Calculations on amorphous Si59H34C7 at 2.000 g/cm³ with r2SCAN+rVV10 (remark: a learned potential made the glass; the alloy has partly unmixed; this method failed its lab check; its conductivities tend to be low) yield a Allen-Feldman thermal conductivity (100 K) of 0.337 W/(m K), a Allen-Feldman thermal conductivity (150 K) of 0.429 W/(m K), a Allen-Feldman thermal conductivity (200 K) of 0.482 W/(m K), a Allen-Feldman thermal conductivity (250 K) of 0.513 W/(m K), a Allen-Feldman thermal conductivity (400 K) of 0.557 W/(m K) and a Allen-Feldman thermal conductivity (500 K) of 0.568 W/(m K).

With r2SCAN+rVV10, we obtain for Se$_{0.61}$Ga$_{0.25}$Ge$_{0.14}$ glass (remark: a learned potential made the glass; this method failed its lab check; its conductivities tend to be low) a Allen-Feldman thermal conductivity (600 K) of 0.210 W/(m K).